With MACE-MPA-0 (machine-learned potential), we obtain for ordered InP0.25As0.75 (space group R-3m, No. 166) a stiffness matrix element C44 of 35.51 GPa, a ν_VRH of 0.314, a longitudinal sound velocity vl (polycrystalline) of 3.989 km/s, a transverse wave speed cT in a polycrystalline solid of 2.078 km/s and a Debye temperature from elastic constants of 244.0 K. With PET-OMat-S (machine-learned potential), we obtain for Li6S2Se (space group I4/mmm) a stiffness matrix element C44 of 29.43 GPa, a ν_VRH of 0.192, a longitudinal sound velocity vl (polycrystalline) of 6.062 km/s, a transverse wave speed cT in a polycrystalline solid of 3.742 km/s and a Debye temperature from elastic constants of 485.1 K. Calculations on Co2NiCu2 (space group R-3m, No. 166) with EAM (force field) yield a stiffness matrix element C44 of 52.93 GPa, a ν_VRH of 0.313, a longitudinal sound velocity vl (polycrystalline) of 5.122 km/s, a transverse wave speed cT in a polycrystalline solid of 2.674 km/s and a Debye temperature from elastic constants of 396.1 K. With DFT (LDA), we obtain for LiMnCl3 (space group R-3, No. 148) a stiffness matrix element C44 of 17.00 GPa, a maximum phonon frequency at Γ (simulation cell) of 286.8 cm^-1, a maximum atom-resolved spin moment of 4.351 μB, a magnetocrystalline anisotropy per atom (positive favours an easy axis over an easy plane) of 0.001 meV atom⁻¹, an E_MCA/V (easy axis positive) of 0.013 MJ/m³ and an orbital magnetic moment of the most magnetic element of 0.004 μB. With MACE-MPA-0 (machine-learned potential), we obtain for Hf3Nb2C3N2 (space group I4/mmm) a stiffness matrix element C44 of 145.9 GPa, a ν_VRH of 0.248, a longitudinal sound velocity vl (polycrystalline) of 6.900 km/s, a transverse wave speed cT in a polycrystalline solid of 3.995 km/s and a Debye temperature from elastic constants of 581.9 K. With SevenNet-0 (machine-learned potential), we obtain for Fe3Co3Ni4 (space group P3m1) a stiffness matrix element C44 of 48.56 GPa and a ν_VRH of 0.325. Calculations on Sc4Bi2O (space group I4/mmm, No. 139) with MACE-MPA-0 (machine-learned potential) yield a stiffness matrix element C44 of 11.07 GPa, a ν_VRH of 0.353, a longitudinal sound velocity vl (polycrystalline) of 3.812 km/s, a transverse wave speed cT in a polycrystalline solid of 1.816 km/s and a Debye temperature from elastic constants of 220.3 K. With PET-OMat-S (machine-learned potential), we obtain for SrScSb (space group P4/nmm, No. 129) a stiffness matrix element C44 of 23.01 GPa, a ν_VRH of 0.252, a longitudinal sound velocity vl (polycrystalline) of 3.825 km/s, a transverse wave speed cT in a polycrystalline solid of 2.204 km/s and a Debye temperature from elastic constants of 233.0 K. Calculations on AgSO4 (space group I-4) with MACE-MPA-0 (machine-learned potential) (remark: doubtful: it relaxed to a cell whose proportions differ from the given one's by over 8%) yield a stiffness matrix element C44 of 11.81 GPa, a ν_VRH of 0.209, a longitudinal sound velocity vl (polycrystalline) of 2.967 km/s, a transverse wave speed cT in a polycrystalline solid of 1.799 km/s and a Debye temperature from elastic constants of 236.2 K. With MACE-MPA-0 (machine-learned potential), we obtain for Zr2Ta3Fe (space group R-3m, No. 166) a stiffness matrix element C44 of 54.47 GPa, a maximum phonon frequency at Γ (simulation cell) of 148.9 cm^-1, a ν_VRH of 0.326, a longitudinal sound velocity vl (polycrystalline) of 4.313 km/s, a transverse wave speed cT in a polycrystalline solid of 2.191 km/s and a Debye temperature from elastic constants of 276.2 K. With PET-OMat-S (machine-learned potential), we obtain for RhAg8 (space group I4/mmm, No. 139) a stiffness matrix element C44 of 40.02 GPa, a maximum phonon frequency at Γ (simulation cell) of 150.0 cm^-1, a ν_VRH of 0.368, a longitudinal sound velocity vl (polycrystalline) of 3.547 km/s, a transverse wave speed cT in a polycrystalline solid of 1.622 km/s and a Debye temperature from elastic constants of 210.3 K. Calculations on Pd5Ni (space group R32) with MEAM (force field) yield a stiffness matrix element C44 of 42.39 GPa, a ν_VRH of 0.369, a longitudinal sound velocity vl (polycrystalline) of 4.796 km/s, a transverse wave speed cT in a polycrystalline solid of 2.184 km/s and a Debye temperature from elastic constants of 302.2 K.